With LDA, we obtain for MoHf$_2$Ge$_2$ (No. 127) a calculated energy band gap of 0.00 eV.
With r²SCAN, we obtain for Sc3Se2S2 (C2/m) (+2% uniaxial strain along [010], other dimensions held) a DOS within ~0.2 eV of E$_F$ of 0.439 states/eV per atom, a strain energy of 3.220 meV atom⁻¹ and an applied uniaxial stress (σ > 0 for tension) of 2.408 GPa.
With r2SCAN+D3(BJ), we obtain for SeO$_2$Cl$_2$ (No. 43) a calculated minimum direct band gap of 2.877 eV.
With MACE-MPA-0 (machine-learned potential), we obtain for BaNb2O6 (Pbcn) a lowest zone-center optical phonon frequency (negative if imaginary) of 49.41 cm^-1.
With PBEsol, we obtain for MgLi2SiTe4 (No. 121) a calculated minimum direct band gap of 1.465 eV.
Calculations on IrSnS4 (P2/m) with rVV10 yield a bulk modulus B$_0$ of 58 GPa.
Calculations on AgNi$_4$Se$_8$ (No. 216) ([111] axis strained uniaxially by +2.4%) with PBEsol yield an average volume per atom of 19.8 Å^3/atom.
With r2SCAN+D3(BJ), we obtain for AsTe (No. 225) a DOS within ~0.2 eV of E$_F$ of 0.468 states/eV per atom and a mean Fermi velocity ⟨v$_F$⟩ of 16.13 10⁵ m/s.
With LDA, we obtain for CdPb$_3$Se$_4$ (No. 139) (at 8 GPa) a calculated energy band gap of 0.00 eV.
Calculations on Na$_6$Si$_2$O$_7$ (No. 13) (under biaxial strain of +1% in the (001) plane) with r²SCAN yield an electron effective mass of 0.49 mₑ.
Calculations on Bi$_2$Sb$_2$Se$_3$Te$_3$ (No. 166) (ordered R-3m structure with 20% unlike-atom pairs) with HSE06+D3(BJ) yield a calculated energy band gap of 0.39 eV.
With PBEsol, we obtain for InAg$_2$SbSe$_4$ (No. 66) an enthalpy of formation of -0.25 eV atom⁻¹.
With LAK, we obtain for Ni$_3$Nb (No. 166) (remark: doubtful: it includes the strain energy of another functional's geometry) an enthalpy of formation of -0.09 eV atom⁻¹. Experimentally, Ni3Nb (δ) has a formation enthalpy of -130 kJ/mol.
With mBEEF, we obtain for Al$_5$Ru$_4$Ni (No. 156) (remark: doubtful: it includes the strain energy of another functional's geometry) an enthalpy of formation of -0.27 eV atom⁻¹.
With r²SCAN, we obtain for BaGa2Se4 (Cccm) a lattice constant a of 6.301 Å, a unit-cell edge length b of 11.40 Å, a unit-cell edge length c of 11.46 Å, a density ρ of 4.780 g/cm3, a ⟨d$_{NN}$⟩ of 2.553 Å and a minimum distance from Ba to its nearest neighbors of 3.390 Å. Experimentally, it has a density of 4.78 g/cm³ (SrAl2Se4 type, directly measured density).
Calculations on Pd$_4$FeNb (No. 65) with v2-sregTM yield a DOS within ~0.4 eV of E$_F$ of 0.644 states/eV per atom and a highest spin moment of any atom of 2.481 Bohr magnetons.
With MS2, we obtain for LiPO$_2$ (No. 11) (remark: doubtful: it includes the strain energy of another functional's geometry) an enthalpy of formation of -1.73 eV atom⁻¹.
Calculations on Pt$_2$Ge$_3$ (No. 194) with PET-OMat-S (machine-learned potential) yield an elastic constant C$_{11}$ of 155.5 GPa, an elastic constant C$_{12}$ of 102.6 GPa, an elastic constant C$_{13}$ of 85.19 GPa, an elastic constant C$_{33}$ of 220.9 GPa and an elastic constant C$_{44}$ of -19.37 GPa.
Calculations on C22H12Se4 (P-1) with rev-vdW-DF2 yield a harmonic mean of the directional hole effective masses of 2.317 mₑ.
With r²SCAN, we obtain for TiHfCa$_3$O$_7$ (No. 107) (at 8 GPa) a lattice constant a of 3.913 Å, a unit-cell edge length c of 19.44 Å, a density ρ of 5.116 g/cm3, a ⟨d$_{NN}$⟩ of 2.044 Å, a minimum distance from Ca to its nearest neighbors of 2.172 Å and a maximum first-shell bond length around calcium of 2.828 Å.
Calculations on Ca2MgAg4In3 (P-4m2) with r²SCAN yield an average volume per atom of 23.7 Å^3/atom.
Calculations on Fe$_3$MnLa$_2$As$_4$ (No. 115) with SevenNet-0 (machine-learned potential) (remark: not the ground state) yield a lowest zone-center optical phonon frequency (negative if imaginary) of 49.25 cm^-1.
With r²SCAN, we obtain for In7AlN8 (Cm) (at 8 GPa) a lattice constant a of 23.01 Å, a unit-cell edge length b of 3.427 Å, a unit-cell edge length c of 5.966 Å, a density ρ of 6.890 g/cm3, a ⟨d$_{NN}$⟩ of 2.055 Å and a mean distance between the indium site and the 4 closest atoms of 2.124 Å.
Calculations on Pb3Sn3S4Se2 (P3m1) (-2% uniaxial strain along [11-20]) with r²SCAN (remark: doubtful: the cells may differ in a second way, such as a distortion that only some of them made, so their differences needn't come from the stated change) yield a strain energy of 0.431 meV atom⁻¹.